DFT results

formula	symmetry	theory	unscreened free-electron (Drude) plasma energy [eV]	lowest of the three principal unscreened plasma energies [eV]	lowest plasmon energy [eV]	−ε′/ε″ (633 nm)	percentage of solar radiation absorbed by an opaque slab [%]	daylight transmittance of a 10 nm film [%]
CaIn₆Ga₂	No. 12	r2SCAN meta-GGA	6.07	4.64	11.55	1.4	17	15